Simulation summary

Formula	Space group	System	Functional	Remark	Result
tetragonal Mo$_{3}$B$_{2}$	P4/mbm, tetragonal	-	r2SCAN+rVV10//rev-vdW-DF2	not checked against measurements	heat of formation at 298 K from harmonic phonons -0.423 eV per atom
clean NiAl(110) slab	-	surface Ni atom (bonded to 6 Al and 4 Ni, and to O of the adsorbate; 0.2 Å below the adsorbate-free surface's top heavy atom) beside reacted N2O (split into N2 (on Ni) and O (on Al and Ni)), surface coverage 1.08 nm⁻²	RPBE ΔSCF on r2SCAN+rVV10 geometries	its lab check passed, but had no case like this; other products may be lower	Ni 2p3/2 binding energy (referenced to the Fermi level, calibrated to one measured line) 852.46 eV; Ni 2p3/2 binding energy shift relative to the substrate peak -0.41 eV
cuprite copper(I) oxide	-	potassium incorporated on the copper sublattice	r2SCAN	-	minimum K–O interatomic distance in charge state 0 2.40 angstrom; off-centre displacement of the K atom at charge 0 0.48 angstrom
a-InGaZnO$_{4}$ at a low density of 4.75 g/cm³	-	In atom (neighbours O at 1.97, 2.03, 2.08 and 2.22 Å; nearest metal Zn at 2.90 Å; 2.39 Å from the defect) at an O vacancy holding two H (charge +1; as two H on metals; the missing O was bonded to 2 In and 1 Ga; nearest metals Ga at 1.7 Å, In at 2.0 Å, In at 2.4 Å, Ga at 3.3 Å and Zn at 3.9 Å)	r2SCAN	a learned potential made the glass; the structure isn't a minimum in HSE06; this method's Ga and In couplings were 30 to 70% too small in two measured radicals; the isotropic part lacks core polarization; this form is never the stable one in HSE06	¹¹⁵In isotropic hyperfine coupling constant -41.9 MHz; ¹¹⁵In hyperfine interaction along the principal axis of weakest coupling -40.2 MHz; principal ¹¹⁵In hyperfine coupling constant of intermediate magnitude -41.0 MHz; ¹¹⁵In A-tensor principal value (largest by absolute value) -44.6 MHz
hydroxylated monoclinic HfO2(-111), with 2.3 terminal OH and 2.3 bridging OH per nm²	-	band of the rock of CH3 bonded to Si (the highest in wavenumber of 3 such; 3 modes per cell) at the reacting site after the step O-H* + SiMe3Cl → O-SiMe3* + HCl, 1.3 nm² cell	rev-vdW-DF2	such values missed their lab check in r2SCAN+rVV10; the product may have lower forms	harmonic band position averaged over modes with intensities as weights 835 1/cm
ion-pair production in the gas phase (e + SiFBr$_{3}$ → SiBr$_{3}$⁺ + F⁻ + e)	-	-	B2GP-PLYP-D3(BJ)//ωB97X-D3(BJ)	not checked against measurements	thermochemical onset at 0 K 10.53 eV
AlH$_{2}$(Me-amd)* decomposition to AlH$_{2}$* and Me-amd* on Ru(0001)	-	Me-amd: N,N'-dimethylacetamidinate	rev-vdW-DF2	this method puts whole depositions too far uphill	ΔE$_{rxn}$ (species adsorbed separately) 0.30 eV
wurtzite aluminum nitride	P6$_{3}$mc, hexagonal	aluminum vacancy, N↑ − N↓ equivalent to 3 μB at q = 0 and 2 μB at q = -1	HISS	from an extrapolated curve; such barriers missed their lab check, and real ones can be far lower	classical hole trapping barrier from configuration-coordinate potential energy curves, defect charge -1 before capture 1.14 eV
aqueous cleavage of the Si-O bond of Si(OH)-O at a corner of the prism Si6O9, on the edge between its two triangles, whose other corners bear H (a cluster model of SiO2) by HF with H3O⁺	-	1 M pre-complexed etchant, +3 explicit H2O, associative route	LC-ωPBE-D3(BJ)/SMD//B3LYP-D4	this method missed its lab check	Gibbs free energy of association of the separated reactants into the reactant complex at 25 °C 30.3 kJ mol⁻¹; Gibbs free energy of the first transition state (Si-F bond formation and H transfer) relative to the separated reactants at 25 °C 64.1 kJ mol⁻¹; ΔG of the adduct intermediate with respect to the separate reactants at 25 °C 52.5 kJ mol⁻¹; G$_{rel}$ of transition state 2 (H transfer and Si–O bond rupture, 25 °C, zero at the isolated reactants) 70.9 kJ mol⁻¹; Gibbs energy ΔG of the post-reactive complex relative to the reactants at infinite separation (25 °C) 26.1 kJ mol⁻¹
gaseous MoCl5(NHMe)	-	name: pentachloro(methylamido)molybdenum	ωB97M-V//ωB97X-D3(BJ)	not checked against measurements	vertical IE 10.07 eV
symmetric tilt boundary of a Σ5 (310)[001] fcc Cu bicrystal	-	-	r2SCAN	-	minimum Cu-Cu internuclear distance 2.29 angstrom
beta-silicon nitride	-	oxygen in an interstitial position, neutral charge state, isotropic average	HSE06 (partly with r2SCAN force constants) + T-matrix and Boltzmann transport	the same calculation in r2SCAN missed its lab check; this method makes the pure crystal's conductivity far too high	κ$_{L}$ at 300 K with 1 × 10¹⁷ defects/cm³ 204 W/mK; 300 K lattice thermal conductivity at a defect density of 1E18 cm-3 203 W/mK; 300 K lattice thermal conductivity at a defect density of 1E19 cm-3 189 W/mK; κ$_{L}$ at 300 K with 1 × 10²⁰ defects/cm³ 134 W/mK; κ$_{L}$ at 300 K with 1 × 10²¹ defects/cm³ 66.5 W/mK
an extra Nb atom in amorphous Ta36Si14N50	-	relaxed from the largest voids, mean over sites	r2SCAN	this method missed its lab check; a learned potential made the glass; the glass settled further at some sites; some hops end in hardly any well; single hops understate the barrier to diffusion	lowest hopping barrier (single jump) 1.63 eV; E$_{sol}$ at the saddle point of the easiest hop, referenced to bulk Nb 1.42 eV
reaction CoCp(CO)2* + O* → CoCp(CO)* + CO2* on Co(0001)	-	-	RPBE//rev-vdW-DF2	this method puts whole depositions too far uphill	ΔE$_{rxn}$ (species adsorbed separately) -0.07 eV
monoclinic ordered Hf$_{0.5}$Zr$_{0.5}$O$_{2}$	Pc, monoclinic	tungsten incorporated on the hafnium sublattice, ordered phase of the alloy, minimum-energy defect configuration at each q	r2SCAN	the supercell may bias an open shell's anisotropy; not checked against measurements	biaxial strain coefficient of the formation energy, (001) plane, tensile strain positive, charge state q = 0 44 meV/%; formation energy change per unit tensile strain under [100] uniaxial stress, defect charge 0 20 meV/%
reaction Ir(C2H4)2(acac)(g) + 3 (CH3)2NNH2(g) → Ir(s) + 3 CH3NCH2(g) + 2 C2H4(g) + 3 HCN(g) + 2 CO(g) + 13/2 H2(g)	-	acac: acetylacetonate	ωB97M(2) with measured sublimation enthalpies	the same calculation in ωB97M-V missed its lab check	ΔH(298 K) of reaction 6.32 eV